Calculated properties

Crystal; Symmetry; System; Functional; Result
Na₃CrH₆; R3̄, no. 148; -; RPA@r²SCAN; E_f -0.22 eV atom⁻¹
HfZr₂SiO₈; I4̄2m, no. 121; pressure: 10 GPa; r2SCAN; ΔV/V -3.878 %